crystal & space group & case & theory & remark & e²qQ/h for ¹⁷O [MHz] & site spin magnetisation (Voronoi-cell integration) [electrons] \\
\hline
low quartz (silicon dioxide) & - & Au at an interstitial site (Au_i), charge 0, spin 1/2, about C1 symmetry, nucleus: O with 2 Si at 1.62 to 1.63 Å, 2.65 Å from the atom with the most spin & r²SCAN on HSE06 geometries & this charge is never the stable one & -5.34 & 0.021 \\
m-hafnium dioxide & - & interstitial O (O_i), charge +1, spin 1/2, about C1 symmetry, nucleus: O with 3 Hf at 2.07 to 2.13 Å and 1 O at 2.20 Å, 2.2 Å from the atom with the most spin & r²SCAN on HSE06 geometries & - & -2.33 & 0.210 \\
theta-aluminium oxide & C2/m & vacant O site (Va_O), charge +1, spin 1/2, on the O site with 3 Al at a mean 1.83 Å, about Cs symmetry, nucleus: O with 3 Al at 1.76 to 1.89 Å, 3.45 Å from the atom with the most spin, mean of 2 alike & r²SCAN on HSE06 geometries & this charge is never the stable one & 3.34 & 0.018 \\